First-principles data

tetragonal Rb2ZnBr4 (I4/mmm) / hybrid DFT (HSE06) / calculated direct band gap 3.805 eV